formula & case & theory & remark & ¹⁷O C_Q [MHz] \\
\hline
melt-quenched amorphous InGaZnO$_{4}$ (quench rate 3 K/ps) & O atom (bonded to 1 In, 1 Ga and 1 Zn; 3.80 Å from the defect) at interstitial H (charge -1; as a hydroxyl; nearest metals Zn at 2.5 Å, Zn at 2.6 Å, Ga at 2.7 Å, Zn at 2.8 Å and Ga at 3.2 Å) & HSE06 on r2SCAN geometries & such values missed their lab check; a learned potential made the glass; metals trap two of the electrons, and in HSE06 such forms are almost never as stable as charge +1; includes a lasting rearrangement of the glass & 4.67 \\